| crystal | system | functional | remark | atoms-in-molecules (AIM) Bader charge of Zn [e] | total net charge on the ligands (Bader) [e] | outward relaxation of the Zn atom [angstrom] | shortest bond length between the Zn atom and the surface [angstrom] | number of surface bonds retained by the Zn atom |
|---|---|---|---|---|---|---|---|---|
| ZnF$_2$(101) slab | top Zn atom (originally bonded to 5 F) carrying 2 Cl (the surface has 2 F fewer), A = 1.32 nm² per surface cell | r2SCAN+rVV10 | a state may be metastable | 1.38 | -1.18 | 0.10 | 2.00 | 3 |